Calculated properties

Q: What does r2SCAN+U give for CrMn2O6Ti [P1, triclinic]?
A: The cell volume per atom is 10.4 Å3/atom.

Task: estimate the PBE result for In2NiTb [Cmcm, orthorhombic].
Answer: cell volume per atom 21.1 Å3/atom